Simulation summary

With GW (G₀W₀@PBE), we obtain for TlNbO3 (P4mm) a computed smallest direct gap of 3.895 eV.

With HSE06, we obtain for the lanthanum indium sulfide LaInS₂ (R3m) a computed smallest direct gap of 2.794 eV.

With HSE06, we obtain for Rb2Sn2PSb (P3m1) a computed smallest direct gap of 0.596 eV.

With r2SCAN+rVV10, we obtain for AgH4WNS4 (I-4) a computed smallest direct gap of 2.141 eV.

Calculations on Hg₂Zn₃SSe₄ (R3m) (on the lattice of Cd2Zn3SSe4) with HSE06 yield a computed smallest direct gap of 0.974 eV.

With RS-DDH, we obtain for Mg₂Zn₃STe₄ (R3m) a computed smallest direct gap of 2.237 eV.

With HSE06, we obtain for the calcium hafnium nitride CaHfN₂ (I4₁/amd) a computed smallest direct gap of 1.078 eV.

With HSE06, we obtain for marcasite-type FeSe2 (Pnnm) (at 8 GPa) a computed smallest direct gap of 2.218 eV.

Calculations on Rb2CaCl4 (I4/mmm) with HSE06 yield a computed smallest direct gap of 6.312 eV.

With MGGAC, we obtain for LuMoO₄Br (P-1) (-1.6% uniaxial strain along [001]) a computed smallest direct gap of 2.752 eV.

With r2SCAN+D4, we obtain for the magnesium cadmium sulfide MgCd₄S₅ (I-4m2) a computed smallest direct gap of 1.881 eV.

Calculations on Mg3Zn3S5Se (P3m1) with PBEsol yield a computed smallest direct gap of 1.757 eV.